DFT results

1. La$_{2}$Au$_{3}$ZnSi$_{4}$ (space group P$\bar{4}$m2, no. 115): r2SCAN mean Bader charge (La) 1.60 e, mean Bader charge (Au) -1.33 e, mean Bader charge (Zn) 0.08 e, mean Bader charge (Si) 0.17 e
2. Ag5Au2Ge (space group Pbam): r2SCAN mean Bader charge (Ag) 0.12 e, mean Bader charge (Au) -0.40 e, mean Bader charge (Ge) 0.22 e
3. Cs$_{4}$AuIBr$_{2}$ (space group P2/m, no. 10): r2SCAN+rVV10 mean Bader charge (Cs) 0.82 e, mean Bader charge (Au) -0.79 e, mean Bader charge (I) -0.80 e, mean Bader charge (Br) -0.84 e
4. BaCuCrS$_{3}$ (space group Cmcm, no. 63): r2SCAN mean Bader charge (Ba) 1.46 e, mean Bader charge (Cu) 0.49 e, mean Bader charge (Cr) 1.40 e, mean Bader charge (S) -1.12 e
5. KSrCrCl$_{6}$ (space group P$\bar{3}$1c, no. 163): r2SCAN+U+rVV10 mean Bader charge (K) 0.87 e, mean Bader charge (Sr) 1.64 e, mean Bader charge (Cr) 1.68 e, mean Bader charge (Cl) -0.70 e
6. AgCrS$_{2}$ (space group P6$_{3}$/mmc, no. 194): r2SCAN mean Bader charge (Ag) 0.35 e, mean Bader charge (Cr) 1.42 e, mean Bader charge (S) -0.88 e
7. RbNpS$_{2}$ (space group R$\bar{3}$m, no. 166): r2SCAN+rVV10 mean Bader charge (Rb) 0.79 e, mean Bader charge (Np) 1.88 e, mean Bader charge (S) -1.34 e
8. LaY$_{2}$Al (space group Immm, no. 71): r2SCAN mean Bader charge (La) 0.47 e, mean Bader charge (Y) 0.74 e, mean Bader charge (Al) -1.95 e